Simulation summary

Calculations on a single interstitial Ge atom in a-Si$_4$O$_5$N$_2$ (q = 0 e, averaged over the simulation cells) with DFT-r2SCAN (remark: a learned potential made the glass) yield a Bader charge of Ge at the migration saddle point of 0.40 e, a total magnetic moment at the transition state of migration of 0.0 μ_B, a Ge nearest-neighbor distance at the top of the migration barrier of 2.13 Å and a glass strain energy at the top of the migration barrier of 2.08 eV.